Relaxed structures from a DFT study of an adlayer of CH2CHCHCH2 on Rh(100)

They can include metastable forms and reference structures, such as a clean host or a free molecule. Learned potentials proposed many of the starting structures, and made any amorphous part.

A slab (C4H6Rh80), relaxed in rev-vdW-DF2 with the first 48 atoms held:
90
Lattice="10.7803 0 0 0 10.7803 0 0 0 27.5" pbc="T T F"
Rh 0 0 6
Rh 2.695 0 6
Rh 5.39 0 6
Rh 8.085 0 6
Rh 0 2.695 6
Rh 2.695 2.695 6
Rh 5.39 2.695 6
Rh 8.085 2.695 6
Rh 0 5.39 6
Rh 2.695 5.39 6
Rh 5.39 5.39 6
Rh 8.085 5.39 6
Rh 0 8.085 6
Rh 2.695 8.085 6
Rh 5.39 8.085 6
Rh 8.085 8.085 6
Rh 1.347 1.347 7.906
Rh 4.043 1.347 7.906
Rh 6.738 1.347 7.906
Rh 9.433 1.347 7.906
Rh 1.347 4.043 7.906
Rh 4.043 4.043 7.906
Rh 6.738 4.043 7.906
Rh 9.433 4.043 7.906
Rh 1.347 6.738 7.906
Rh 4.043 6.738 7.906
Rh 6.738 6.738 7.906
Rh 9.433 6.738 7.906
Rh 1.347 9.433 7.906
Rh 4.043 9.433 7.906
Rh 6.738 9.433 7.906
Rh 9.433 9.433 7.906
Rh 0 0 9.811
Rh 2.695 0 9.811
Rh 5.39 0 9.811
Rh 8.085 0 9.811
Rh 0 2.695 9.811
Rh 2.695 2.695 9.811
Rh 5.39 2.695 9.811
Rh 8.085 2.695 9.811
Rh 0 5.39 9.811
Rh 2.695 5.39 9.811
Rh 5.39 5.39 9.811
Rh 8.085 5.39 9.811
Rh 0 8.085 9.811
Rh 2.695 8.085 9.811
Rh 5.39 8.085 9.811
Rh 8.085 8.085 9.811
Rh 6.733 1.348 11.731
Rh 9.432 1.345 11.736
Rh 1.348 1.351 11.748
Rh 4.029 1.362 11.749
Rh 1.35 4.041 11.747
Rh 4.04 4.043 11.748
Rh 6.738 4.042 11.73
Rh 9.435 4.036 11.74
Rh 1.354 6.735 11.74
Rh 4.045 6.738 11.736
Rh 6.736 6.741 11.726
Rh 9.433 6.738 11.727
Rh 1.349 9.433 11.73
Rh 4.042 9.437 11.731
Rh 6.737 9.433 11.726
Rh 9.429 9.434 11.726
Rh 5.407 5.399 13.549
Rh 10.765 5.405 13.54
Rh 10.772 10.764 13.55
Rh 5.39 0.001 13.556
Rh 5.41 2.694 13.551
Rh 8.081 2.694 13.554
Rh 10.777 2.692 13.613
Rh 2.698 5.395 13.612
Rh 8.08 5.393 13.55
Rh 2.696 8.09 13.554
Rh 5.392 8.091 13.554
Rh 8.086 8.084 13.555
Rh 10.777 8.091 13.55
Rh 2.697 10.761 13.551
Rh 8.079 10.779 13.554
Rh 2.701 2.689 13.676
C 1.794 2.591 15.736
C 0.362 2.829 15.683
C 2.801 3.608 15.736
C 2.551 5.037 15.684
H 2.111 1.59 16.049
H 3.806 3.3 16.046
H 0.018 3.83 15.979
H 1.545 5.372 15.975
H 10.526 2.032 16.119
H 3.341 5.661 16.121

A slab (C4H6Rh80), relaxed in rev-vdW-DF2 with the first 48 atoms held:
90
Lattice="10.7803 0 0 0 10.7803 0 0 0 27.5" pbc="T T F"
Rh 0 0 6
Rh 2.695 0 6
Rh 5.39 0 6
Rh 8.085 0 6
Rh 0 2.695 6
Rh 2.695 2.695 6
Rh 5.39 2.695 6
Rh 8.085 2.695 6
Rh 0 5.39 6
Rh 2.695 5.39 6
Rh 5.39 5.39 6
Rh 8.085 5.39 6
Rh 0 8.085 6
Rh 2.695 8.085 6
Rh 5.39 8.085 6
Rh 8.085 8.085 6
Rh 1.347 1.347 7.906
Rh 4.043 1.347 7.906
Rh 6.738 1.347 7.906
Rh 9.433 1.347 7.906
Rh 1.347 4.043 7.906
Rh 4.043 4.043 7.906
Rh 6.738 4.043 7.906
Rh 9.433 4.043 7.906
Rh 1.347 6.738 7.906
Rh 4.043 6.738 7.906
Rh 6.738 6.738 7.906
Rh 9.433 6.738 7.906
Rh 1.347 9.433 7.906
Rh 4.043 9.433 7.906
Rh 6.738 9.433 7.906
Rh 9.433 9.433 7.906
Rh 0 0 9.811
Rh 2.695 0 9.811
Rh 5.39 0 9.811
Rh 8.085 0 9.811
Rh 0 2.695 9.811
Rh 2.695 2.695 9.811
Rh 5.39 2.695 9.811
Rh 8.085 2.695 9.811
Rh 0 5.39 9.811
Rh 2.695 5.39 9.811
Rh 5.39 5.39 9.811
Rh 8.085 5.39 9.811
Rh 0 8.085 9.811
Rh 2.695 8.085 9.811
Rh 5.39 8.085 9.811
Rh 8.085 8.085 9.811
Rh 6.739 1.345 11.736
Rh 9.437 1.348 11.731
Rh 1.362 1.362 11.749
Rh 4.043 1.35 11.747
Rh 1.351 4.042 11.747
Rh 4.041 4.04 11.747
Rh 6.735 4.036 11.74
Rh 9.433 4.042 11.729
Rh 1.345 6.738 11.736
Rh 4.036 6.735 11.74
Rh 6.738 6.738 11.727
Rh 9.434 6.741 11.726
Rh 1.348 9.437 11.731
Rh 4.042 9.432 11.729
Rh 6.742 9.434 11.726
Rh 9.434 9.433 11.726
Rh 5.405 5.405 13.54
Rh 8.091 5.393 13.55
Rh 10.764 5.398 13.549
Rh 5.393 8.091 13.55
Rh 5.399 10.763 13.549
Rh 0.001 0.001 13.556
Rh 5.395 2.692 13.612
Rh 8.091 2.694 13.553
Rh 10.761 2.694 13.55
Rh 2.691 5.392 13.613
Rh 2.694 8.089 13.554
Rh 8.084 8.084 13.555
Rh 10.779 8.091 13.554
Rh 2.694 10.76 13.551
Rh 8.091 10.779 13.554
Rh 2.691 2.689 13.677
C 3.618 2.579 15.735
C 5.046 2.835 15.685
C 2.595 3.58 15.735
C 2.825 5.014 15.683
H 3.313 1.573 16.045
H 5.378 3.841 15.978
H 3.824 5.362 15.982
H 5.673 2.047 16.121
H 1.598 3.256 16.052
H 2.025 5.625 16.122

A slab (C4H6Rh80), relaxed in rev-vdW-DF2 with the first 48 atoms held:
90
Lattice="10.7803 0 0 0 10.7803 0 0 0 27.5" pbc="T T F"
Rh 0 0 6
Rh 2.695 0 6
Rh 5.39 0 6
Rh 8.085 0 6
Rh 0 2.695 6
Rh 2.695 2.695 6
Rh 5.39 2.695 6
Rh 8.085 2.695 6
Rh 0 5.39 6
Rh 2.695 5.39 6
Rh 5.39 5.39 6
Rh 8.085 5.39 6
Rh 0 8.085 6
Rh 2.695 8.085 6
Rh 5.39 8.085 6
Rh 8.085 8.085 6
Rh 1.347 1.347 7.906
Rh 4.043 1.347 7.906
Rh 6.738 1.347 7.906
Rh 9.433 1.347 7.906
Rh 1.347 4.043 7.906
Rh 4.043 4.043 7.906
Rh 6.738 4.043 7.906
Rh 9.433 4.043 7.906
Rh 1.347 6.738 7.906
Rh 4.043 6.738 7.906
Rh 6.738 6.738 7.906
Rh 9.433 6.738 7.906
Rh 1.347 9.433 7.906
Rh 4.043 9.433 7.906
Rh 6.738 9.433 7.906
Rh 9.433 9.433 7.906
Rh 0 0 9.811
Rh 2.695 0 9.811
Rh 5.39 0 9.811
Rh 8.085 0 9.811
Rh 0 2.695 9.811
Rh 2.695 2.695 9.811
Rh 5.39 2.695 9.811
Rh 8.085 2.695 9.811
Rh 0 5.39 9.811
Rh 2.695 5.39 9.811
Rh 5.39 5.39 9.811
Rh 8.085 5.39 9.811
Rh 0 8.085 9.811
Rh 2.695 8.085 9.811
Rh 5.39 8.085 9.811
Rh 8.085 8.085 9.811
Rh 4.042 1.347 11.73
Rh 6.741 1.349 11.726
Rh 9.433 1.348 11.726
Rh 1.348 1.352 11.731
Rh 4.043 4.045 11.747
Rh 6.738 4.04 11.736
Rh 9.437 4.043 11.731
Rh 1.362 4.057 11.748
Rh 1.351 6.737 11.747
Rh 4.041 6.736 11.747
Rh 6.735 6.731 11.74
Rh 9.432 6.737 11.729
Rh 1.345 9.433 11.736
Rh 4.036 9.43 11.74
Rh 6.738 9.433 11.727
Rh 9.434 9.436 11.726
Rh 5.399 2.678 13.549
Rh 5.405 8.1 13.54
Rh 10.763 8.094 13.549
Rh 2.694 0.005 13.554
Rh 5.393 0.005 13.55
Rh 10.779 0.006 13.554
Rh 0.001 2.696 13.556
Rh 2.694 2.675 13.55
Rh 8.091 2.694 13.554
Rh 5.394 5.387 13.612
Rh 8.09 5.389 13.554
Rh 10.761 5.388 13.55
Rh 2.691 8.088 13.613
Rh 8.091 8.088 13.55
Rh 8.084 10.779 13.555
Rh 2.69 5.384 13.677
C 3.606 5.281 15.735
C 5.036 5.532 15.684
C 2.589 6.288 15.735
C 2.826 7.72 15.684
H 3.297 4.277 16.046
H 1.589 5.969 16.048
H 5.369 6.537 15.977
H 3.826 8.064 15.982
H 5.66 4.743 16.123
H 2.029 8.335 16.121

A slab (C4H6Rh80), relaxed in rev-vdW-DF2 with the first 48 atoms held:
90
Lattice="10.7803 0 0 0 10.7803 0 0 0 27.5" pbc="T T F"
Rh 0 0 6
Rh 2.695 0 6
Rh 5.39 0 6
Rh 8.085 0 6
Rh 0 2.695 6
Rh 2.695 2.695 6
Rh 5.39 2.695 6
Rh 8.085 2.695 6
Rh 0 5.39 6
Rh 2.695 5.39 6
Rh 5.39 5.39 6
Rh 8.085 5.39 6
Rh 0 8.085 6
Rh 2.695 8.085 6
Rh 5.39 8.085 6
Rh 8.085 8.085 6
Rh 1.347 1.347 7.906
Rh 4.043 1.347 7.906
Rh 6.738 1.347 7.906
Rh 9.433 1.347 7.906
Rh 1.347 4.043 7.906
Rh 4.043 4.043 7.906
Rh 6.738 4.043 7.906
Rh 9.433 4.043 7.906
Rh 1.347 6.738 7.906
Rh 4.043 6.738 7.906
Rh 6.738 6.738 7.906
Rh 9.433 6.738 7.906
Rh 1.347 9.433 7.906
Rh 4.043 9.433 7.906
Rh 6.738 9.433 7.906
Rh 9.433 9.433 7.906
Rh 0 0 9.811
Rh 2.695 0 9.811
Rh 5.39 0 9.811
Rh 8.085 0 9.811
Rh 0 2.695 9.811
Rh 2.695 2.695 9.811
Rh 5.39 2.695 9.811
Rh 8.085 2.695 9.811
Rh 0 5.39 9.811
Rh 2.695 5.39 9.811
Rh 5.39 5.39 9.811
Rh 8.085 5.39 9.811
Rh 0 8.085 9.811
Rh 2.695 8.085 9.811
Rh 5.39 8.085 9.811
Rh 8.085 8.085 9.811
Rh 1.345 1.348 11.728
Rh 4.045 1.348 11.736
Rh 6.732 1.343 11.748
Rh 9.425 1.342 11.74
Rh 1.347 4.044 11.725
Rh 4.041 4.04 11.728
Rh 6.737 4.041 11.734
Rh 9.433 4.04 11.73
Rh 1.347 6.737 11.727
Rh 4.046 6.744 11.73
Rh 6.743 6.741 11.743
Rh 9.435 6.736 11.738
Rh 1.354 9.436 11.729
Rh 4.051 9.446 11.743
Rh 6.731 9.432 11.74
Rh 9.435 9.433 11.734
Rh 2.681 0.005 13.549
Rh 0.018 8.083 13.547
Rh 5.376 8.066 13.55
Rh 0.007 0.004 13.551
Rh 2.683 2.699 13.551
Rh 5.382 2.72 13.554
Rh 8.089 2.7 13.553
Rh 10.777 2.692 13.554
Rh 0.003 5.384 13.554
Rh 2.698 5.394 13.555
Rh 5.39 5.389 13.55
Rh 8.087 5.38 13.557
Rh 2.693 8.085 13.552
Rh 8.109 8.091 13.61
Rh 8.064 10.744 13.61
Rh 5.369 0.023 13.704
C 8.111 8.69 15.647
C 7.552 10.038 15.611
C 6.096 10.171 15.677
C 5.397 0.623 15.778
H 5.968 1.546 15.941
H 5.544 9.25 15.926
H 9.141 8.617 16.016
H 8.14 0.075 16.065
H 7.455 7.907 16.06
H 4.385 0.628 16.186

A slab (C4H6Rh80), relaxed in rev-vdW-DF2 with the first 48 atoms held:
90
Lattice="10.7803 0 0 0 10.7803 0 0 0 27.5" pbc="T T F"
Rh 0 0 6
Rh 2.695 0 6
Rh 5.39 0 6
Rh 8.085 0 6
Rh 0 2.695 6
Rh 2.695 2.695 6
Rh 5.39 2.695 6
Rh 8.085 2.695 6
Rh 0 5.39 6
Rh 2.695 5.39 6
Rh 5.39 5.39 6
Rh 8.085 5.39 6
Rh 0 8.085 6
Rh 2.695 8.085 6
Rh 5.39 8.085 6
Rh 8.085 8.085 6
Rh 1.347 1.347 7.906
Rh 4.043 1.347 7.906
Rh 6.738 1.347 7.906
Rh 9.433 1.347 7.906
Rh 1.347 4.043 7.906
Rh 4.043 4.043 7.906
Rh 6.738 4.043 7.906
Rh 9.433 4.043 7.906
Rh 1.347 6.738 7.906
Rh 4.043 6.738 7.906
Rh 6.738 6.738 7.906
Rh 9.433 6.738 7.906
Rh 1.347 9.433 7.906
Rh 4.043 9.433 7.906
Rh 6.738 9.433 7.906
Rh 9.433 9.433 7.906
Rh 0 0 9.811
Rh 2.695 0 9.811
Rh 5.39 0 9.811
Rh 8.085 0 9.811
Rh 0 2.695 9.811
Rh 2.695 2.695 9.811
Rh 5.39 2.695 9.811
Rh 8.085 2.695 9.811
Rh 0 5.39 9.811
Rh 2.695 5.39 9.811
Rh 5.39 5.39 9.811
Rh 8.085 5.39 9.811
Rh 0 8.085 9.811
Rh 2.695 8.085 9.811
Rh 5.39 8.085 9.811
Rh 8.085 8.085 9.811
Rh 4.041 1.348 11.728
Rh 9.433 1.347 11.734
Rh 1.338 1.361 11.741
Rh 6.745 1.354 11.73
Rh 4.045 4.043 11.731
Rh 6.756 4.043 11.743
Rh 1.338 6.723 11.741
Rh 4.041 6.737 11.727
Rh 6.745 6.732 11.729
Rh 9.433 6.738 11.734
Rh 1.351 9.433 11.724
Rh 4.042 9.433 11.725
Rh 6.729 9.433 11.717
Rh 9.434 9.433 11.717
Rh 1.336 4.042 11.752
Rh 9.434 4.043 11.755
Rh 0.004 8.108 13.539
Rh 8.078 8.108 13.537
Rh 0.004 10.757 13.539
Rh 8.078 10.758 13.537
Rh 5.388 0 13.552
Rh 2.716 2.69 13.55
Rh 5.387 2.692 13.551
Rh 8.043 2.666 13.601
Rh 2.716 5.394 13.55
Rh 5.387 5.393 13.551
Rh 8.044 5.42 13.599
Rh 2.697 8.087 13.552
Rh 5.388 8.085 13.552
Rh 2.697 10.778 13.552
Rh 0.031 2.669 13.681
Rh 0.032 5.416 13.683
C 9.572 2.499 15.501
C 9.595 5.593 15.51
H 8.569 2.986 15.613
H 8.585 5.126 15.619
C 10.732 3.309 15.736
C 10.743 4.765 15.738
H 9.582 1.481 15.894
H 9.623 6.612 15.902
H 0.809 2.831 16.223
H 0.83 5.229 16.22

A slab (C8H12Rh80), relaxed in rev-vdW-DF2 with the first 48 atoms held:
100
Lattice="10.7803 0 0 0 10.7803 0 0 0 27.5" pbc="T T F"
Rh 0 0 6
Rh 2.695 0 6
Rh 5.39 0 6
Rh 8.085 0 6
Rh 0 2.695 6
Rh 2.695 2.695 6
Rh 5.39 2.695 6
Rh 8.085 2.695 6
Rh 0 5.39 6
Rh 2.695 5.39 6
Rh 5.39 5.39 6
Rh 8.085 5.39 6
Rh 0 8.085 6
Rh 2.695 8.085 6
Rh 5.39 8.085 6
Rh 8.085 8.085 6
Rh 1.347 1.347 7.906
Rh 4.043 1.347 7.906
Rh 6.738 1.347 7.906
Rh 9.433 1.347 7.906
Rh 1.347 4.043 7.906
Rh 4.043 4.043 7.906
Rh 6.738 4.043 7.906
Rh 9.433 4.043 7.906
Rh 1.347 6.738 7.906
Rh 4.043 6.738 7.906
Rh 6.738 6.738 7.906
Rh 9.433 6.738 7.906
Rh 1.347 9.433 7.906
Rh 4.043 9.433 7.906
Rh 6.738 9.433 7.906
Rh 9.433 9.433 7.906
Rh 0 0 9.811
Rh 2.695 0 9.811
Rh 5.39 0 9.811
Rh 8.085 0 9.811
Rh 0 2.695 9.811
Rh 2.695 2.695 9.811
Rh 5.39 2.695 9.811
Rh 8.085 2.695 9.811
Rh 0 5.39 9.811
Rh 2.695 5.39 9.811
Rh 5.39 5.39 9.811
Rh 8.085 5.39 9.811
Rh 0 8.085 9.811
Rh 2.695 8.085 9.811
Rh 5.39 8.085 9.811
Rh 8.085 8.085 9.811
Rh 1.356 1.345 11.736
Rh 9.427 1.349 11.74
Rh 4.048 1.354 11.738
Rh 6.738 1.353 11.74
Rh 1.344 4.042 11.725
Rh 4.042 4.049 11.732
Rh 6.736 4.039 11.74
Rh 9.414 4.03 11.74
Rh 1.346 6.741 11.74
Rh 6.734 6.738 11.725
Rh 9.432 6.731 11.732
Rh 4.023 6.75 11.739
Rh 1.348 9.427 11.74
Rh 4.036 9.432 11.74
Rh 6.746 9.435 11.736
Rh 9.438 9.426 11.738
Rh 0 0.008 13.531
Rh 0.017 2.701 13.542
Rh 2.69 2.701 13.55
Rh 2.69 5.37 13.547
Rh 5.381 5.409 13.547
Rh 8.081 5.41 13.547
Rh 10.771 5.371 13.547
Rh 5.407 8.079 13.542
Rh 5.391 10.772 13.531
Rh 2.694 0.001 13.611
Rh 8.084 -0.001 13.611
Rh 5.384 2.703 13.609
Rh 8.08 8.079 13.55
Rh 10.775 8.077 13.609
Rh 8.093 2.701 13.678
Rh 2.703 8.079 13.678
C 7.935 0.388 15.678
C 8.171 1.823 15.735
C 5.722 2.57 15.683
C 7.151 2.825 15.734
C 1.766 7.956 15.734
C 0.337 8.208 15.683
C 2.783 8.961 15.735
C 2.544 10.395 15.678
H 6.932 0.047 15.973
H 5.399 1.563 15.982
H 7.457 3.832 16.037
H 2.074 6.95 16.038
H 0.012 9.214 15.982
H 1.54 10.733 15.973
H 3.332 0.229 16.132
H 9.167 2.143 16.057
H 5.095 3.357 16.12
H 10.492 7.42 16.12
H 3.781 8.643 16.056
H 8.725 10.556 16.133

A slab (C8H12Rh80), relaxed in rev-vdW-DF2 with the first 48 atoms held:
100
Lattice="10.7803 0 0 0 10.7803 0 0 0 27.5" pbc="T T F"
Rh 0 0 6
Rh 2.695 0 6
Rh 5.39 0 6
Rh 8.085 0 6
Rh 0 2.695 6
Rh 2.695 2.695 6
Rh 5.39 2.695 6
Rh 8.085 2.695 6
Rh 0 5.39 6
Rh 2.695 5.39 6
Rh 5.39 5.39 6
Rh 8.085 5.39 6
Rh 0 8.085 6
Rh 2.695 8.085 6
Rh 5.39 8.085 6
Rh 8.085 8.085 6
Rh 1.347 1.347 7.906
Rh 4.043 1.347 7.906
Rh 6.738 1.347 7.906
Rh 9.433 1.347 7.906
Rh 1.347 4.043 7.906
Rh 4.043 4.043 7.906
Rh 6.738 4.043 7.906
Rh 9.433 4.043 7.906
Rh 1.347 6.738 7.906
Rh 4.043 6.738 7.906
Rh 6.738 6.738 7.906
Rh 9.433 6.738 7.906
Rh 1.347 9.433 7.906
Rh 4.043 9.433 7.906
Rh 6.738 9.433 7.906
Rh 9.433 9.433 7.906
Rh 0 0 9.811
Rh 2.695 0 9.811
Rh 5.39 0 9.811
Rh 8.085 0 9.811
Rh 0 2.695 9.811
Rh 2.695 2.695 9.811
Rh 5.39 2.695 9.811
Rh 8.085 2.695 9.811
Rh 0 5.39 9.811
Rh 2.695 5.39 9.811
Rh 5.39 5.39 9.811
Rh 8.085 5.39 9.811
Rh 0 8.085 9.811
Rh 2.695 8.085 9.811
Rh 5.39 8.085 9.811
Rh 8.085 8.085 9.811
Rh 6.738 1.35 11.729
Rh 9.43 1.349 11.724
Rh 1.345 1.351 11.739
Rh 4.036 1.359 11.746
Rh 1.345 4.041 11.741
Rh 4.039 4.042 11.744
Rh 6.738 4.048 11.726
Rh 9.436 4.038 11.731
Rh 9.43 6.737 11.725
Rh 6.722 6.757 11.742
Rh 1.35 9.424 11.732
Rh 4.046 9.435 11.743
Rh 6.734 9.432 11.741
Rh 9.428 9.431 11.719
Rh 1.36 6.729 11.75
Rh 4.045 6.743 11.751
Rh 8.1 0.008 13.543
Rh 5.411 2.7 13.544
Rh 8.081 2.7 13.549
Rh 5.407 5.38 13.547
Rh 8.079 5.394 13.55
Rh 10.76 5.402 13.539
Rh 8.108 8.084 13.548
Rh 10.774 8.09 13.547
Rh 2.681 10.775 13.527
Rh 10.766 10.763 13.539
Rh 5.397 0.018 13.607
Rh 10.767 2.689 13.611
Rh 2.697 5.367 13.615
Rh 2.693 8.095 13.613
Rh 2.701 2.691 13.667
Rh 5.398 8.093 13.679
C 1.703 2.504 15.724
C 0.29 2.822 15.69
C 2.773 3.453 15.732
C 2.597 4.897 15.675
C 4.492 8.076 15.733
C 3.068 8.362 15.671
C 5.529 9.061 15.728
C 5.319 10.497 15.685
H 2.771 9.39 15.924
H 4.332 0.075 16.01
H 1.96 1.474 15.997
H 0.004 3.839 15.989
H 1.613 5.274 15.992
H 6.527 8.722 16.029
H 6.138 0.317 16.101
H 10.411 2.058 16.119
H 3.75 3.09 16.07
H 3.422 5.458 16.131
H 4.785 7.076 16.071
H 2.418 7.624 16.155

A slab (C8H12Rh80), relaxed in rev-vdW-DF2 with the first 48 atoms held:
100
Lattice="10.7803 0 0 0 10.7803 0 0 0 27.5" pbc="T T F"
Rh 0 0 6
Rh 2.695 0 6
Rh 5.39 0 6
Rh 8.085 0 6
Rh 0 2.695 6
Rh 2.695 2.695 6
Rh 5.39 2.695 6
Rh 8.085 2.695 6
Rh 0 5.39 6
Rh 2.695 5.39 6
Rh 5.39 5.39 6
Rh 8.085 5.39 6
Rh 0 8.085 6
Rh 2.695 8.085 6
Rh 5.39 8.085 6
Rh 8.085 8.085 6
Rh 1.347 1.347 7.906
Rh 4.043 1.347 7.906
Rh 6.738 1.347 7.906
Rh 9.433 1.347 7.906
Rh 1.347 4.043 7.906
Rh 4.043 4.043 7.906
Rh 6.738 4.043 7.906
Rh 9.433 4.043 7.906
Rh 1.347 6.738 7.906
Rh 4.043 6.738 7.906
Rh 6.738 6.738 7.906
Rh 9.433 6.738 7.906
Rh 1.347 9.433 7.906
Rh 4.043 9.433 7.906
Rh 6.738 9.433 7.906
Rh 9.433 9.433 7.906
Rh 0 0 9.811
Rh 2.695 0 9.811
Rh 5.39 0 9.811
Rh 8.085 0 9.811
Rh 0 2.695 9.811
Rh 2.695 2.695 9.811
Rh 5.39 2.695 9.811
Rh 8.085 2.695 9.811
Rh 0 5.39 9.811
Rh 2.695 5.39 9.811
Rh 5.39 5.39 9.811
Rh 8.085 5.39 9.811
Rh 0 8.085 9.811
Rh 2.695 8.085 9.811
Rh 5.39 8.085 9.811
Rh 8.085 8.085 9.811
Rh 4.044 1.348 11.732
Rh 1.352 1.352 11.743
Rh 6.74 1.351 11.74
Rh 9.429 1.352 11.74
Rh 1.349 4.044 11.732
Rh 4.046 4.046 11.727
Rh 6.751 4.03 11.739
Rh 9.429 4.04 11.74
Rh 1.351 6.74 11.74
Rh 6.734 6.734 11.727
Rh 9.432 6.737 11.732
Rh 4.03 6.751 11.739
Rh 1.352 9.429 11.74
Rh 4.04 9.429 11.74
Rh 6.737 9.432 11.732
Rh 9.429 9.429 11.743
Rh 0 0 13.52
Rh 5.39 0 13.54
Rh 5.371 2.702 13.546
Rh 0 5.39 13.54
Rh 2.702 5.371 13.546
Rh 8.078 5.41 13.546
Rh 5.41 8.078 13.546
Rh 2.701 0 13.611
Rh 8.079 0 13.612
Rh 0.001 2.701 13.612
Rh 2.701 2.701 13.551
Rh 5.39 5.39 13.554
Rh 0 8.079 13.612
Rh 8.08 8.08 13.551
Rh 8.077 2.704 13.676
Rh 2.704 8.077 13.677
C 8.187 0.391 15.681
C 7.95 1.824 15.734
C 10.396 2.586 15.681
C 8.964 2.832 15.734
C 1.819 7.948 15.735
C 0.387 8.191 15.681
C 2.831 8.959 15.735
C 2.588 10.392 15.68
H 9.187 0.056 15.995
H 10.725 1.584 15.991
H 6.949 2.143 16.044
H 8.653 3.836 16.042
H 2.134 6.946 16.045
H 3.833 8.645 16.044
H 0.056 9.193 15.991
H 1.587 10.723 15.99
H 3.382 0.231 16.12
H 0.237 3.377 16.121
H 10.548 7.398 16.119
H 7.391 10.556 16.12

A slab (C8H12Rh80), relaxed in rev-vdW-DF2 with the first 48 atoms held:
100
Lattice="10.7803 0 0 0 10.7803 0 0 0 27.5" pbc="T T F"
Rh 0 0 6
Rh 2.695 0 6
Rh 5.39 0 6
Rh 8.085 0 6
Rh 0 2.695 6
Rh 2.695 2.695 6
Rh 5.39 2.695 6
Rh 8.085 2.695 6
Rh 0 5.39 6
Rh 2.695 5.39 6
Rh 5.39 5.39 6
Rh 8.085 5.39 6
Rh 0 8.085 6
Rh 2.695 8.085 6
Rh 5.39 8.085 6
Rh 8.085 8.085 6
Rh 1.347 1.347 7.906
Rh 4.043 1.347 7.906
Rh 6.738 1.347 7.906
Rh 9.433 1.347 7.906
Rh 1.347 4.043 7.906
Rh 4.043 4.043 7.906
Rh 6.738 4.043 7.906
Rh 9.433 4.043 7.906
Rh 1.347 6.738 7.906
Rh 4.043 6.738 7.906
Rh 6.738 6.738 7.906
Rh 9.433 6.738 7.906
Rh 1.347 9.433 7.906
Rh 4.043 9.433 7.906
Rh 6.738 9.433 7.906
Rh 9.433 9.433 7.906
Rh 0 0 9.811
Rh 2.695 0 9.811
Rh 5.39 0 9.811
Rh 8.085 0 9.811
Rh 0 2.695 9.811
Rh 2.695 2.695 9.811
Rh 5.39 2.695 9.811
Rh 8.085 2.695 9.811
Rh 0 5.39 9.811
Rh 2.695 5.39 9.811
Rh 5.39 5.39 9.811
Rh 8.085 5.39 9.811
Rh 0 8.085 9.811
Rh 2.695 8.085 9.811
Rh 5.39 8.085 9.811
Rh 8.085 8.085 9.811
Rh 1.346 1.343 11.72
Rh 4.042 1.348 11.741
Rh 9.417 1.334 11.738
Rh 1.344 4.043 11.719
Rh 4.038 4.042 11.738
Rh 6.734 4.045 11.744
Rh 9.427 4.045 11.736
Rh 1.349 6.733 11.72
Rh 4.058 6.724 11.738
Rh 9.433 6.738 11.741
Rh 1.351 9.433 11.719
Rh 4.048 9.435 11.736
Rh 6.742 9.435 11.744
Rh 9.437 9.432 11.738
Rh 6.727 1.345 11.753
Rh 6.748 6.735 11.753
Rh 0.025 0.005 13.543
Rh 0.001 2.691 13.547
Rh 2.667 2.687 13.543
Rh 8.097 2.699 13.534
Rh 2.67 5.395 13.543
Rh 0.029 8.078 13.543
Rh 2.694 8.081 13.547
Rh 5.379 8.089 13.534
Rh 5.362 2.708 13.605
Rh 0.003 5.383 13.551
Rh 8.083 5.378 13.619
Rh 8.114 8.099 13.605
Rh 2.692 10.773 13.551
Rh 5.391 10.767 13.618
Rh 8.107 0.003 13.672
Rh 5.368 5.393 13.673
C 7.201 0.079 15.73
C 5.271 3.123 15.67
C 5.155 4.571 15.72
C 7.665 5.094 15.671
C 6.263 5.473 15.731
C 8.213 8.517 15.669
C 8.317 9.966 15.72
C 5.803 10.47 15.67
H 7.892 4.044 15.909
H 5.584 9.418 15.903
H 4.186 4.981 16.03
H 9.1 7.991 16.047
H 9.282 10.384 16.032
H 7.415 1.102 16.052
H 4.389 2.59 16.05
H 6.209 2.715 16.069
H 6.042 6.494 16.053
H 7.279 8.101 16.071
H 5.104 0.37 16.171
H 8.359 5.781 16.17
